First-principles data

Formula, Space group, System, Functional, Remark, Result
cubic Pd7Te, Fm-3m, "Pt dopant on a Pd site (Pt(Pd)) (next to 10 Pd and 2 Te), 14.3% Pt doping", PBEsol+DMFT, -, largest lasting moment of a d shell in the paramagnet 0.060 μB; largest instantaneous moment of a d shell 0.681 μB
Sr2MnGe2O7 melilite, -, "neutral O monovacancy (V(O)) (site 1 of 3), 48-atom supercell", PBEsol+DMFT, -, largest lasting moment of a d shell in the paramagnet 4.836 μB; largest instantaneous moment of a d shell 4.852 μB
CoNiSi, Pnma, -, PBEsol+DMFT, -, largest lasting moment of a d shell in the paramagnet 0.269 μB; largest instantaneous moment of a d shell 1.383 μB
FeSO4, Pmn21, -, PBEsol+DMFT, not the ground state, largest lasting moment of a d shell in the paramagnet 3.887 μB; largest instantaneous moment of a d shell 3.902 μB
L12 VPd3, -, "Mo dopant on a vanadium site (Mo(V)), 25% Mo doping", PBEsol+DMFT, -, largest lasting moment of a d shell in the paramagnet 2.038 μB; largest instantaneous moment of a d shell 2.581 μB
rhombohedral Na2Mn3Cl8, R-3m, "Se dopant on a Cl site (Se(Cl)) (3-fold site), substituted fraction x = 1/16", PBEsol+DMFT, -, largest lasting moment of a d shell in the paramagnet 4.873 μB; largest instantaneous moment of a d shell 4.885 μB
orthorhombic Ti5VN3, Cmmm, -, PBEsol+DMFT, -, largest lasting moment of a d shell in the paramagnet 0.361 μB; largest instantaneous moment of a d shell 1.923 μB
rhombohedral MgNi2In4, R-3m, -, PBEsol+DMFT, -, largest lasting moment of a d shell in the paramagnet 0.047 μB; largest instantaneous moment of a d shell 0.932 μB; mass enhancement of the quasiparticles 1.116